{"formula": "amorphous InGaZnO4 surface with 6.9 OH groups per nm²", "case": "band of the Ga-F stretch of F bonded to Ga and W (mixed with the W-O stretch of OH bonded to Ga and W; one mode per cell) at the reacting site before the step O-WF5* + H2O → O-WF4(OH)* + HF (earlier: WF6 binds at O-H and loses F as HF), cell area 1.2 nm²", "xc": "rev-vdW-DF2", "remark": "one small patch, and a learned potential made the glass", "⟨d⟩ of the stretching bonds [Å]": 1.968}